Within r2SCAN, Cu₃InO₂ (space group Cmce) is found to have a volume per atom of 16 A^3/atom.
the (100) PdSr₃Ba₂ surface (space group Immm) (4.4-Å-thick slab) was studied in r2SCAN, where its E_surf equals 0.5 J m-2.
Within r2SCAN+SOC, Ba6PtSb2 (space group P31m) is found to have a density of electronic states g(E) within roughly 0.4 eV on either side of the Fermi level of 0.883 states/eV per atom.
An Ir substitutional on Rh in cubic Laves phase Rh₂Yb (substituted fraction x = 1/16) was studied in PBEsol, where its degree of spin polarisation around E_F equals -25.99 % and its largest on-site spin moment equals 0.256 μ_B.
Cu₉HfMg₂ (space group R-3m) was studied in r2SCAN, where its density of electronic states g(E) within roughly 0.4 eV on either side of the Fermi level equals 0.470 states/eV per atom.
Within PBEsol, a neutral Al vacancy defect (next to 2 Ag and 10 Al) in Al₄CuAg₂ (space group Imm2) (supercell size: 35 atoms, reference: pure elements) is found to have a formation energy E_f of 0.6 eV.
Within r2SCAN, In substituting for Ga in Ag2Ga2SSe3 (space group C2) (1 in 8) is found to have a theoretical largest E_g near the Fermi energy of 1.009 eV and a theoretical HOMO-LUMO energy gap ΔE_HL of 1.009 eV.
Within WC, the (001) surface of Ni5SnAs2 (space group Immm) (16.7 Å film) is found to have an electron work function of 4.9 eV.